DFT results

Task: estimate the r²SCAN result for Si_Al in the Mo(110)/a-Al2O3/Mo(110) stack with 6.2 excess O per nm² (amorphous Al2O3 region, 9.3 Å away from the last atomic plane of the electrode at interface 2, bonded to 4×O, 8.9×10¹³ cm⁻²) (remark: one site in one model).
Answer: equilibrium defect charge state at the electrode's Fermi level 1 e, ΔN_Bader of the electrode due to the defect (positive for electrons gained) 0.46, charge state of the Si atom by Bader charge partitioning 3.32 e and minimum bond length at the Si atom (Si–O bond) 1.600 Å

Task: estimate the r²SCAN result for O interstitial in an amorphous Ta2O5 stack between TiN(001) electrodes with 5.2 nm⁻² excess O (distance 8.7 Å to the electrode's outermost atomic plane, interface 1, in the a-Ta2O5 layer, 8.6×10¹³ cm⁻²) (remark: one site in one model).
Answer: equilibrium defect charge state at the electrode's Fermi level -2 e, ΔN_Bader of the electrode due to the defect (positive for electrons gained) -0.49, charge state of the O atom by Bader charge partitioning -1.30 e and minimum bond length at the O atom (O–Ta bond) 2.060 Å